{"formula": "Nb2S3Te", "sg": "Pmn21", "case": "sheet, 3 layers", "xc": "PBEsol", "remark": "doubtful", "work function [eV]": 5.8}
{"formula": "ThPd2Si2", "case": "slab cut parallel to the (100) plane, about 10 Å thick, with manganese in place of the outermost palladium", "xc": "LDA", "work function [eV]": 4.2}
{"formula": "Al2Cu", "sg": "Pmmm", "case": "(110) surface, 4.3 Å film", "xc": "PBEsol", "work function [eV]": 4.4}
{"formula": "hexagonal AgAl3(11-20) surface", "sg": "P-6m2", "case": "d_slab = 7.2 Å", "xc": "LDA", "work function [eV]": 4.1}